Within r²SCAN, cobalt substituting for silicon at the Σ5 (210)[001] symmetric tilt grain boundary in fluorite NiSi$_{2}$ (substituting for Si 0.2 Å from the boundary plane, one solute atom per 1.30 nm²) (remark: not checked against measurements) is found to have an impurity segregation energy with respect to a substitutional lattice site in bulk NiSi$_{2}$ (negative if bound) of -0.45 eV.